Simulation summary

Ba2ZrTaO6 (Fm-3m) was studied in GGA-PBEsol (remark: doubtful: the cell and its end members may not have kept one structure), where its excess enthalpy over a mechanical mixture of Pm-3m BaZrO<sub>3</sub> and Pm-3m BaTaO<sub>3</sub> equals -6.903 meV per atom.